Simulation summary

r2SCAN+D3(BJ) predicts that Si₃GeS₈ (P1, triclinic) has a mean electron effective mass of 1.00 m_e. HISS predicts that AuGaS₂ (gold gallium sulfide) (Cc, monoclinic) has a mean electron effective mass of 0.33 m_e. r²SCAN gives Cd2SnSiAs4 (I-4) a mean electron effective mass of 0.04 m_e. OFR2 gives MgCd2SSe2 (Immm) (remark: doubtful) a mean electron effective mass of 0.23 m_e. GGA-PBEsol predicts that TiSiC2 (P-4m2) (remark: doubtful: the gap is so narrow that the bands may be inverted) has a mean electron effective mass of 0.44 m_e. LDA predicts that MgBi2Te4 (R-3m) has a mean electron effective mass of 0.12 m_e. r²SCAN predicts that Rb₂InBiBr₄Cl₂ (P1, triclinic) has a mean electron effective mass of 0.35 m_e. r2SCAN+D3(BJ) predicts that a 2D form of Al₂S₂Se (C2/m, monoclinic) (4-layer slab) (remark: doubtful) has a mean electron effective mass of 0.65 m_e. GGA-PBEsol predicts that Fr₆H₂Br₃F (Cm, monoclinic) has a mean electron effective mass of 0.40 m_e. GGA-PBEsol predicts that Sc2S2Te (Immm) has a mean electron effective mass of 0.51 m_e. r²SCAN predicts that Ba₂MgSi₂O₇ (barium magnesium disilicate) (P-42₁m, tetragonal) has a mean electron effective mass of 0.48 m_e. vdW-DF2 predicts that Cs2CuAuI6 (I4/mmm) has a mean electron effective mass of 0.72 m_e. GGA-PBEsol gives Ta3NbN4O4 (Cm) (remark: doubtful) a mean electron effective mass of 0.90 m_e. r²SCAN predicts that KGeH₃ (potassium germyl) (P2₁/m, monoclinic) has a mean electron effective mass of 0.61 m_e. LDA gives RbClF (I4/mmm, tetragonal) a mean electron effective mass of 1.27 m_e. r²SCAN predicts that CsCrSe₂ (cesium chromium selenide) (R-3m, rhombohedral) has a mean electron effective mass of 0.44 m_e.